Simulation summary

Q: What does HISS give for Zr3SiSe (space group Cmcm, #63)?
A: The density of states within about 0.2 eV of the Fermi level is 0.257 states/eV per atom.